A (112) slab of FeHo₂BaS₅ in No. 140 was studied in r²SCAN, where its γ_surf equals 0.55 J/m².
A (010) slab of GaZn₂Sr₃ in No. 15 was studied in r²SCAN, where its γ_surf equals 0.38 J/m².
A (100) slab of Zn₂Na₂S₃ in No. 14 was studied in r²SCAN, where its γ_surf equals 0.37 J/m².
Within PBEsol, a (101̄7) slab of Hf₄BN₂ in No. 166 is found to have a γ_surf of 1.78 J/m².
Within r²SCAN, a (201) slab of SnPtCa in No. 62 is found to have a γ_surf of 0.99 J/m².
Within r²SCAN, a (112) slab of CuHf₂Si₂ in No. 12 is found to have a γ_surf of 1.92 J/m².
Within r²SCAN, a (113) slab of CuHfSiAs in No. 129 is found to have a γ_surf of 1.50 J/m².
Within r²SCAN, a (211) slab of CsCl-type CdLa in No. 221 is found to have a γ_surf of 0.89 J/m².
Within r²SCAN, a (120) slab of Ti₈HgCa₃F₄₀ in No. 8 is found to have a γ_surf of 0.24 J/m².
Within r²SCAN, a (121) slab of In₄La₉ in No. 87 is found to have a γ_surf of 0.87 J/m².
The (301) surface of Ta2PtBe2 in P4/mbm was studied in r²SCAN, where its γ_surf equals 3.17 J/m².
Within r²SCAN, the (0001) surface of KNaTeO3 in P-3 is found to have a γ_surf of 0.19 J/m².